gas-phase dissociative electron attachment e⁻ + AlEt2 → AlEt + C2H5⁻
functional: CCSD(T)//ωB97X-D3(BJ)
remark: not checked against measurements
thermochemical threshold energy at 0 K: 1.85 eV

gas-phase DI channel e⁻ + AlFCl → 2e⁻ + AlCl⁺ + F
functional: r²SCAN-D4//ωB97X-D3(BJ)
remark: not checked against measurements
thermochemical threshold energy at 0 K: 13.88 eV

gas-phase dissociative electron attachment e⁻ + MeNO2 → NO2⁻ + CH3, parent molecule: nitromethane
functional: CCSD(T)//ωB97X-D3(BJ)
remark: not checked against measurements
thermochemical threshold energy at 0 K: 0.28 eV

gas-phase dissociative ionization e⁻ + SiH2(OMe) → SiH2⁺ + OCH3 + 2 e⁻
functional: r²SCAN-D4//ωB97X-D3(BJ)
remark: not checked against measurements
thermochemical threshold energy at 0 K: 12.70 eV

gas-phase ion-pair formation e⁻ + tmeda → (CH3)2NCHCH2N(CH3)2⁺ + H⁻ + e⁻, parent molecule: tetramethylethylenediamine
functional: B2GP-PLYP-D3(BJ)//ωB97X-D3(BJ)
remark: not checked against measurements
thermochemical threshold energy at 0 K: 8.26 eV

Si⁻ + NC4H8 channel in DEA to Si(NC4H8) in the gas phase, ligand: pyrrolidino
functional: r²SCAN-D4//ωB97X-D3(BJ)
remark: not checked against measurements
thermochemical threshold energy at 0 K: 2.20 eV

the gas-phase dissociative ionization e⁻ + SiH2Ph → SiHPh + H⁺ + 2 e⁻
functional: B2GP-PLYP-D3(BJ)//ωB97X-D3(BJ)
remark: not checked against measurements
thermochemical threshold energy at 0 K: 16.32 eV

gas-phase DEA reaction RuCl2Br + e⁻ → RuClBr + Cl⁻
functional: ωB97M-V//ωB97X-D3(BJ)
remark: not checked against measurements
thermochemical threshold energy at 0 K: -1.21 eV

gas-phase dissociative electron attachment e⁻ + TaCl4(OMe) → TaCl3(OMe) + Cl⁻
functional: r²SCAN-D4//ωB97X-D3(BJ)
remark: not checked against measurements
thermochemical threshold energy at 0 K: 0.46 eV

gas-phase ion-pair formation e⁻ + AsCl2(NEt2) → AsCl2⁻ + NEt2⁺ (rearranged) + e⁻
functional: PBE0-D3(BJ)//ωB97X-D3(BJ)
remark: not checked against measurements; a ground state's spin is unsure
thermochemical threshold energy at 0 K: 5.94 eV

gas-phase dissociative electron attachment e⁻ + GeH3Ph → GeH3 + Ph⁻
functional: PBE0-D3(BJ)//ωB97X-D3(BJ)
remark: not checked against measurements
thermochemical threshold energy at 0 K: 2.70 eV

reaction VOF3(g) + e⁻ → VF3⁺(g) + O⁻(g) + e⁻
functional: CCSD(T)//ωB97X-D3(BJ)
remark: not checked against measurements; some of this molecule's thresholds have a large triples correction
thermochemical threshold energy at 0 K: 14.69 eV